harmonic transition-state theory on optB88-vdW//rev-vdW-DF2 run on surface reaction OH(ads) → H(ads) + O(ads) on Al-terminated RuAl(100) (remark: the same calculation in rev-vdW-DF2 missed its lab check on barriers) finished: log10 k_fwd (s⁻¹) at 200 °C = 3.8, log10 k_fwd (s⁻¹) at 300 °C = 5.4, log10 k_fwd (s⁻¹) at 400 °C = 6.5, log10 of the reverse rate coefficient in s⁻¹ per surface site at 300 °C, for unit coverages of the reacting species = 3.7
r2SCAN+rVV10 run on N,N'-diisopropylacetamidine adsorbed on hydroxylated α-Al2O3(0001), with 15.3 bridging OH per nm², coverage 0.73 × 10¹⁴ cm⁻², molecular state finished: minimum H-bond length, surface O-H···N (H···acceptor distance) = 2.17 angstrom, largest Δd(C-N) on adsorption = 0.010 angstrom